First-principles data

1. tetragonal As$_4$BeSi$_2$Zn (space group No. 82), arsenic-site carbon (CAs): r2SCAN with HSE06 band edges (0/−) thermodynamic transition level above the valence band edge 0.05 eV, (0/−) thermodynamic transition level below the conduction band edge 1.71 eV
2. rhombohedral K2Sn2O3 (space group R-3m), (01-12) surface, ending in Sn2O2 over K2O, from the bulk band edges: HSE06 ionization potential 3.67 eV